With DFT-r2SCAN, we obtain for Sc₆As₃P₂Se (space group C2/m) a 400–700 nm absorption cross section per volume of a sphere in water in the small-particle limit of 12 μm²/μm³ and a 700–1350 nm absorption cross section per volume of a sphere in water in the small-particle limit of 4.8 μm²/μm³. With DFT-r2SCAN, we obtain for BiZnPd₁₄ (space group P4/mmm) a 400–700 nm absorption cross section per volume of a sphere in water in the small-particle limit of 17 μm²/μm³ and a 700–1350 nm absorption cross section per volume of a sphere in water in the small-particle limit of 3.7 μm²/μm³. Calculations on Pd₂MgCa₂ (space group Immm) with DFT-r2SCAN yield a 400–700 nm absorption cross section per volume of a sphere in water in the small-particle limit of 34 μm²/μm³ and a 700–1350 nm absorption cross section per volume of a sphere in water in the small-particle limit of 6.4 μm²/μm³. With DFT-r2SCAN, we obtain for AlRhPt₂ (space group Cmmm) a 400–700 nm absorption cross section per volume of a sphere in water in the small-particle limit of 15 μm²/μm³ and a 700–1350 nm absorption cross section per volume of a sphere in water in the small-particle limit of 4.0 μm²/μm³.